{"compound": "KVHFCl2", "space_group": "Pmmm", "method": "N12", "remark": "doubtful: it includes the strain energy of another functional's geometry", "E_mix (ref. KVF₂Cl₂ and KVH₂Cl₂, both P4/mmm) [meV per atom]": -11.42}
{"compound": "ZrNi₅Al₄", "space_group": "P4/mmm, no. 123", "method": "DFT (PBEsol)", "E_form [eV/atom]": -0.61}
{"compound": "SnGe₄Si", "space_group": "Pm, no. 6", "system": "neutral Sn monovacancy (next to 4 Ge), 24-atom simulation cell, with respect to the elemental phases", "method": "DFT-LDA", "remark": "doubtful: it includes the strain energy of another functional's geometry", "ΔEf [eV]": 2.33}
{"compound": "hafnium germanate(100) surface", "space_group": "P4̄2₁m, no. 113", "system": "4.6 Å thick", "method": "HSE06 hybrid DFT", "calculated energy band gap [eV]": 4.58}
{"compound": "Tl2Sn2S3", "space_group": "C2/c", "system": "In substituting for Sn, 1 in 8", "method": "r2SCAN meta-GGA", "substitution energy [eV]": 0.33}
{"compound": "YLuLa₆O₂", "space_group": "Pmma, no. 51", "method": "MACE-MPA-0 (machine-learned potential)", "volume [Å^3/atom]": 27.8}
{"compound": "Sc₃Ni₄Ge₄", "space_group": "Immm, no. 71", "system": "neutral Ni on the Ge site (9-fold site), supercell of 33 atoms", "method": "r2SCAN meta-GGA", "mean radial displacement of the defect's first coordination shell (positive outward) [Å]": -0.060, "largest host-atom relaxation distance [Å]": 0.188}
{"compound": "Cu₂InSn(100) surface", "space_group": "Pmmn, no. 59", "system": "4.1 Å thick", "method": "DFT-LDA", "remark": "doubtful", "N(E) within ~0.2 eV of EF [states/eV per atom]": 0.571}
{"compound": "Y₅Bi₄S", "space_group": "I4/m, no. 87", "system": "neutral S on the Bi site, 30-atom simulation cell, with respect to the elemental phases", "method": "DFT (PBEsol)", "ΔEf [eV]": -1.83}
{"compound": "IrCuO₄(110) surface", "space_group": "I4₁md, no. 109", "system": "8.8 Å thick", "method": "r2SCAN meta-GGA", "surface formation energy [J/m²]": 1.46}
{"compound": "Zn2SnSi2O8", "space_group": "C2/m", "method": "HISS", "calculated largest energy gap near the Fermi level [eV]": 4.584, "calculated energy gap between occupied and unoccupied states [eV]": 4.584}
{"compound": "Y2FeGa6", "space_group": "Fm-3m", "system": "(111) surface, 9.9 Å film", "method": "DFT (PBEsol)", "total magnetic moment per atom [μB per atom]": 0.23}